r2SCAN meta-GGA predicts that Na2SrV2O7 (sodium strontium vanadium oxide) [R32, No. 155] has an EFG Vzz (Na) of 2.41 ×10²¹ V/m², an EFG asymmetry parameter η at the Na site of 0.00, a magnitude of e²qQ/h at the Na site of 6.06 MHz, a highest pure quadrupole resonance frequency of sodium of 3.03 MHz, an EFG Vzz (Sr) of -3.93 ×10²¹ V/m² and an EFG asymmetry parameter η at the Sr site of 0.00.

r2SCAN meta-GGA gives bixbyite diindium trioxide [Ia-3, No. 206] an EFG Vzz (O) of -2.38 ×10²¹ V/m², an EFG asymmetry parameter η at the O site of 0.32, a magnitude of e²qQ/h at the O site of 1.47 MHz and a highest pure quadrupole resonance frequency of oxygen of 0.433 MHz.

r2SCAN+rVV10 predicts that BaZn2As2 (barium zinc arsenide) [Fddd, No. 70] has an EFG Vzz (Ba) of 4.96 ×10²¹ V/m², an EFG asymmetry parameter η at the Ba site of 0.53, a magnitude of e²qQ/h at the Ba site of 28.3 MHz, a highest pure quadrupole resonance frequency of barium of 14.8 MHz, an EFG Vzz (Zn) of -0.86 ×10²¹ V/m² and an EFG asymmetry parameter η at the Zn site of 0.12.

r2SCAN+rVV10 predicts that TlGeI2Br [I4cm, No. 108] has an EFG Vzz (I) of 35.7 ×10²¹ V/m², an EFG asymmetry parameter η at the I site of 0.16, a magnitude of e²qQ/h at the I site of 593 MHz, a highest pure quadrupole resonance frequency of iodine of 177 MHz, an EFG Vzz (Br) of 32.0 ×10²¹ V/m² and an EFG asymmetry parameter η at the Br site of 0.00.

r2SCAN meta-GGA gives intermetallic Sr3Au4Al4 [I-43m, No. 217] an EFG Vzz (Sr) of -6.25 ×10²¹ V/m², an EFG asymmetry parameter η at the Sr site of 0.00, a magnitude of e²qQ/h at the Sr site of 46.1 MHz, a highest pure quadrupole resonance frequency of strontium of 7.68 MHz, an EFG Vzz (Al) of -0.62 ×10²¹ V/m² and an EFG asymmetry parameter η at the Al site of 0.00.

r2SCAN meta-GGA gives intermetallic Y2Ni4Al3 [Cmce, No. 64] an EFG Vzz (Y) of 3.69 ×10²¹ V/m² and an EFG asymmetry parameter η at the Y site of 0.64.

r2SCAN meta-GGA gives intermetallic Ti5GaAl4 [P4/mmm, No. 123] an EFG Vzz (Ga) of -8.82 ×10²¹ V/m², an EFG asymmetry parameter η at the Ga site of 0.00, a magnitude of e²qQ/h at the Ga site of 36.5 MHz and a highest pure quadrupole resonance frequency of gallium of 18.2 MHz.

r2SCAN+rVV10 predicts that Cs2Cu2PdBr6 (cesium copper palladium bromide) [C2/m, No. 12] has an EFG Vzz (Cs) of 4.07 ×10²¹ V/m², an EFG asymmetry parameter η at the Cs site of 0.16, a magnitude of e²qQ/h at the Cs site of 0.337 MHz, a highest pure quadrupole resonance frequency of cesium of 0.072 MHz, an EFG Vzz (Cu) of 8.96 ×10²¹ V/m² and an EFG asymmetry parameter η at the Cu site of 0.18.

r2SCAN meta-GGA gives ScTiGe [P4/nmm] an EFG Vzz (Sc) of -2.12 ×10²¹ V/m², an EFG asymmetry parameter η at the Sc site of 0.19, a magnitude of e²qQ/h at the Sc site of 11.3 MHz, a highest pure quadrupole resonance frequency of scandium of 2.41 MHz, an EFG Vzz (Ti) of 0.36 ×10²¹ V/m² and an EFG asymmetry parameter η at the Ti site of 0.73.

r2SCAN+U+rVV10 predicts that CrICl2 [C2/m, No. 12] has an EFG Vzz (Cr) of -0.35 ×10²¹ V/m², an EFG asymmetry parameter η at the Cr site of 0.70, a magnitude of e²qQ/h at the Cr site of 1.28 MHz, a highest pure quadrupole resonance frequency of chromium of 0.693 MHz, an EFG Vzz (I) of -48.0 ×10²¹ V/m² and an EFG asymmetry parameter η at the I site of 0.19.

r2SCAN+rVV10 predicts that LaCrTe3 (lanthanum chromium telluride) [Pnma, No. 62] has an EFG Vzz (La) of 2.36 ×10²¹ V/m², an EFG asymmetry parameter η at the La site of 0.60, a magnitude of e²qQ/h at the La site of 11.8 MHz, a highest pure quadrupole resonance frequency of lanthanum of 2.43 MHz, an EFG Vzz (Cr) of 0.78 ×10²¹ V/m² and an EFG asymmetry parameter η at the Cr site of 0.85.

r2SCAN meta-GGA gives intermetallic DyPdGa [Pnma, No. 62] an EFG Vzz (Pd) of 11.5 ×10²¹ V/m², an EFG asymmetry parameter η at the Pd site of 0.27, a magnitude of e²qQ/h at the Pd site of 183 MHz, a highest pure quadrupole resonance frequency of palladium of 54.1 MHz, an EFG Vzz (Ga) of 7.03 ×10²¹ V/m² and an EFG asymmetry parameter η at the Ga site of 0.14.

r2SCAN+rVV10 predicts that BaMnBiF (barium manganese bismuth fluoride) [P4/nmm, No. 129] has an EFG Vzz (F) of -0.22 ×10²¹ V/m² and an EFG asymmetry parameter η at the F site of 0.00.

r2SCAN meta-GGA predicts that Yb2MnH6 (ytterbium manganese hydride) [Fm-3m, No. 225] has an EFG Vzz (Yb) of 0.00 ×10²¹ V/m², an EFG Vzz (Mn) of 0.00 ×10²¹ V/m², an EFG Vzz (H) of 0.68 ×10²¹ V/m², an EFG asymmetry parameter η at the H site of 0.00, a magnitude of e²qQ/h at the H site of 0.047 MHz and a highest pure quadrupole resonance frequency of hydrogen of 0.035 MHz.

r2SCAN+U gives Nd2CoPtO6 (neodymium cobalt platinum oxide) [P2_1/c, No. 14] an EFG Vzz (Co) of 8.90 ×10²¹ V/m², an EFG asymmetry parameter η at the Co site of 0.66, a magnitude of e²qQ/h at the Co site of 90.4 MHz and a highest pure quadrupole resonance frequency of cobalt of 18.5 MHz.

r2SCAN+rVV10 gives AgBrCl2 [R-3m] an EFG Vzz (Cl) of 20.7 ×10²¹ V/m², an EFG asymmetry parameter η at the Cl site of 0.00, a magnitude of e²qQ/h at the Cl site of 40.9 MHz and a highest pure quadrupole resonance frequency of chlorine of 20.5 MHz.

r2SCAN+rVV10 gives Cs2KLuAs2 (cesium potassium lutetium arsenide) [Ibam, No. 72] an EFG Vzz (As) of 4.84 ×10²¹ V/m², an EFG asymmetry parameter η at the As site of 0.13, a magnitude of e²qQ/h at the As site of 36.4 MHz and a highest pure quadrupole resonance frequency of arsenic of 18.3 MHz.

r2SCAN+rVV10 predicts that K2TlNpS4 (potassium thallium neptunium sulfide) [P2/m, No. 10] has an EFG Vzz (Tl) of -5.95 ×10²¹ V/m² and an EFG asymmetry parameter η at the Tl site of 0.45.

r2SCAN meta-GGA predicts that FePt4 [I4/m] has an EFG Vzz (Fe) of 0.34 ×10²¹ V/m² and an EFG asymmetry parameter η at the Fe site of 0.00.

r2SCAN meta-GGA gives intermetallic YbPd5Al2 [I4/mmm, No. 139] an EFG Vzz (Al) of -0.80 ×10²¹ V/m², an EFG asymmetry parameter η at the Al site of 0.00, a magnitude of e²qQ/h at the Al site of 2.85 MHz and a highest pure quadrupole resonance frequency of aluminum of 0.856 MHz.

r2SCAN meta-GGA predicts that Rb2Li14Sn3O14 (rubidium lithium tin oxide) [Immm, No. 71] has an EFG Vzz (Rb) of -5.92 ×10²¹ V/m², an EFG asymmetry parameter η at the Rb site of 0.09, a magnitude of e²qQ/h at the Rb site of 19.1 MHz and a highest pure quadrupole resonance frequency of rubidium of 9.56 MHz.

r2SCAN meta-GGA gives intermetallic PdCu2Ga2 [C2/m, No. 12] an EFG Vzz (Pd) of -4.49 ×10²¹ V/m², an EFG asymmetry parameter η at the Pd site of 0.27, a magnitude of e²qQ/h at the Pd site of 71.7 MHz, a highest pure quadrupole resonance frequency of palladium of 21.2 MHz, an EFG Vzz (Cu) of -1.52 ×10²¹ V/m² and an EFG asymmetry parameter η at the Cu site of 0.08.

r2SCAN meta-GGA gives intermetallic WRh6Zn5 [Cmmm, No. 65] an EFG Vzz (W) of -1.36 ×10²¹ V/m² and an EFG asymmetry parameter η at the W site of 0.72.

r2SCAN meta-GGA predicts that SrTiB2O6 [R-3, No. 148] has an EFG Vzz (Sr) of -2.04 ×10²¹ V/m², an EFG asymmetry parameter η at the Sr site of 0.00, a magnitude of e²qQ/h at the Sr site of 15.1 MHz, a highest pure quadrupole resonance frequency of strontium of 2.51 MHz, an EFG Vzz (Ti) of -0.021 ×10²¹ V/m² and an EFG asymmetry parameter η at the Ti site of 0.00.

r2SCAN+rVV10 predicts that NaAgPbBr4 (sodium silver lead bromide) [Imma, No. 74] has an EFG Vzz (Na) of 0.28 ×10²¹ V/m², an EFG asymmetry parameter η at the Na site of 0.23, a magnitude of e²qQ/h at the Na site of 0.692 MHz, a highest pure quadrupole resonance frequency of sodium of 0.349 MHz, an EFG Vzz (Ag) of -5.19 ×10²¹ V/m² and an EFG asymmetry parameter η at the Ag site of 0.30.

r2SCAN meta-GGA predicts that Pd2V2O7 [C2/c] has an EFG Vzz (V) of 3.28 ×10²¹ V/m², an EFG asymmetry parameter η at the V site of 0.32, a magnitude of e²qQ/h at the V site of 4.13 MHz and a highest pure quadrupole resonance frequency of vanadium of 0.875 MHz.

r2SCAN+rVV10 predicts that NaLiMnTe2 (sodium lithium manganese telluride) [P3m1, No. 156] has an EFG Vzz (Na) of 0.032 ×10²¹ V/m², an EFG asymmetry parameter η at the Na site of 0.04, a magnitude of e²qQ/h at the Na site of 0.080 MHz, a highest pure quadrupole resonance frequency of sodium of 0.040 MHz, an EFG Vzz (Li) of 0.069 ×10²¹ V/m² and an EFG asymmetry parameter η at the Li site of 0.00.

r2SCAN meta-GGA gives intermetallic Gd3Rh2Ag [P4/mmm, No. 123] an EFG Vzz (Ag) of 1.96 ×10²¹ V/m² and an EFG asymmetry parameter η at the Ag site of 0.00.

r2SCAN+rVV10 gives Cs4SrCl6 (cesium strontium chloride) [R-3c, No. 167] an EFG Vzz (Sr) of -0.116 ×10²¹ V/m², an EFG asymmetry parameter η at the Sr site of 0.00, a magnitude of e²qQ/h at the Sr site of 0.854 MHz, a highest pure quadrupole resonance frequency of strontium of 0.142 MHz, an EFG Vzz (Cl) of 1.17 ×10²¹ V/m² and an EFG asymmetry parameter η at the Cl site of 0.91.

r2SCAN meta-GGA predicts that BaZn2Ga2 [I4/mmm] has an EFG Vzz (Ba) of 3.27 ×10²¹ V/m², an EFG asymmetry parameter η at the Ba site of 0.00, a magnitude of e²qQ/h at the Ba site of 18.6 MHz, a highest pure quadrupole resonance frequency of barium of 9.32 MHz, an EFG Vzz (Ga) of -5.66 ×10²¹ V/m² and an EFG asymmetry parameter η at the Ga site of 0.00.

r2SCAN meta-GGA predicts that intermetallic CaNi4Ga8 [I4/mmm, No. 139] has an EFG Vzz (Ca) of 1.47 ×10²¹ V/m², an EFG asymmetry parameter η at the Ca site of 0.00, a magnitude of e²qQ/h at the Ca site of 1.45 MHz, a highest pure quadrupole resonance frequency of calcium of 0.310 MHz, an EFG Vzz (Ni) of -2.68 ×10²¹ V/m² and an EFG asymmetry parameter η at the Ni site of 0.23.

r2SCAN+rVV10 predicts that C26H22CuN4O10 [P-1] has an EFG Vzz (Cu) of -15.3 ×10²¹ V/m², an EFG asymmetry parameter η at the Cu site of 0.07, a magnitude of e²qQ/h at the Cu site of 81.6 MHz and a highest pure quadrupole resonance frequency of copper of 40.8 MHz.